Simulation summary

formula  space group  case  theory  remark  result
monoclinic In$_2$Ga$_2$P$_3$As  Pm  neutral P-site vacancy (VP) (site 6 of 6), relative to the pure elements, supercell of 32 atoms  PBEsol  -  formation energy 2.23 eV
21R-SiC  R3m  S substituting for C (site 6 of 7), 4.76% S  LDA  doubtful  net spin moment of the cell 0.250 μB; largest spin moment on one atom 0.077 μB
tetragonal Hf$_2$ZrCo$_3$  P4/mmm  Ir on the Co site (IrCo) (14-fold site), 1 of 12 replaced  PBEsol+DMFT  -  largest lasting moment of a d shell in the paramagnet 0.725 μB; largest instantaneous moment of a d shell 1.565 μB
Sr2NiO3Cl  P4/nmm  (100) surface, 3.8 Å film  LDA  -  density of states within about 0.2 eV of the Fermi level 0.427 states/eV per atom; spin polarisation near the Fermi level -7.54 %; largest spin moment on one atom 0.781 μB
orthorhombic TaMoNb$_4$W$_{10}$  Amm2  -  r2SCAN  -  mean distance from Mo to its 8 nearest neighbours 2.771 Å
TiAu4  C2/m  Co substituting for Au, 1 in 24  PET-OMat-S (machine-learned potential)  -  substitution energy 0.39 eV
monoclinic Ta$_3$MoAs$_3$P  Cm  neutral Ta-site vacancy (VTa) (site 3 of 3), relative to the pure elements, supercell of 24 atoms  HSE06  doubtful: it includes the strain energy of another functional's geometry  formation energy 2.72 eV
orthorhombic Li$_4$OBrCl  Cmcm  -  PBEsol+D3  -  energy of mixing from Li4OBr2 and Li4OCl2 in the I4/mmm structure 5.865 meV/atom
monoclinic potassium dioxodithiomolybdate  C2/c  (001) surface plane, 8.2 Å thick film  r2SCAN  -  ionization energy 6.11 eV
tetragonal Li$_2$TlI$_3$  P$\bar{4}$m2  neutral I-site vacancy (VI) (4-fold site), relative to the pure elements, supercell of 48 atoms  HSE06  doubtful: it includes the strain energy of another functional's geometry  formation energy 3.83 eV
tetragonal Hg$_5$S$_2$Se$_2$Te  I$\bar{4}$m2  (100) surface plane, 8.7 Å thick film  LDA  -  ionization energy 5.31 eV
La4Ni3O8  I4/mmm  Li substituting for Ni (site 1 of 2), 1 in 6  PBEsol  -  density of states within about 0.4 eV of the Fermi level 0.199 states/eV per atom; spin polarisation near the Fermi level -20.81 %; net spin moment of the cell 1.607 μB; largest spin moment on one atom 0.375 μB
Ca2PbBr6  P-31m  (10-10) surface, 6.3 Å film  HSE06  -  mean distance to the nearest neighbour 2.826 Å; distance between the film's outermost nuclei 4.526 Å; shortest distance between two atoms 2.800 Å
CuSnSbSe3  P21/m  -  SCAN+rVV10  -  calculated widest gap near the Fermi level 0.460 eV; calculated gap between filled and empty levels 0.460 eV
Hf4Ni2AsP  P-1  -  HSE06  -  density of states within about 0.4 eV of the Fermi level 0.421 states/eV per atom; energy of mixing from Hf2NiP and Hf2NiAs in the P21/m structure 2.847 meV/atom
SrPdIn4  P21/m  Y substituting for Sr, 1 in 4  PBEsol  -  substitution energy -0.05 eV
tetragonal V$_3$Pd$_2$  I4/mmm  -  PBEsol  -  density of states within about 0.4 eV of the Fermi level 0.889 states/eV per atom
hexagonal calcium iridate  P6$_3$22  N on the O site (NO), 1 of 18 replaced  r2SCAN  -  lattice constant a 5.511 Å; lattice constant c 5.165 Å; mean distance from the doped site to its 2 nearest neighbours 1.904 Å; change in volume per atom 0.409 %
monoclinic Mo2SSeTe2  Cm  2D sheet, 3 ML  LDA  doubtful  ionization energy 5.33 eV
Ga2AlAsSe3  Cm  (010) surface, 7.7 Å film  HSE06  doubtful: the cells may differ in a second way, such as a distortion that only some of them made, so their differences needn't come from the stated change  calculated smallest direct gap 2.603 eV
tetragonal Ti$_3$Pt$_2$Ga  P4/mmm  neutral Ga-site vacancy (VGa), relative to the pure elements, supercell of 24 atoms  r2SCAN+SOC  -  formation energy 2.82 eV
filled β-manganese Mo$_3$Co$_2$N  -  neutral Mo-site vacancy (VMo), relative to the pure elements, supercell of 24 atoms  r2SCAN+rVV10  -  formation energy 2.25 eV
CsInBr3  P-1  (010) surface, 22.5 Å film  MS1  doubtful: it includes the strain energy of another functional's geometry  surface energy 0.10 J/m2
Ta3Nb2Fe  Cmmm  -  MACE-MPA-0 (machine-learned potential)  -  lowest optical phonon at the zone centre (negative if imaginary) 93.22 cm⁻¹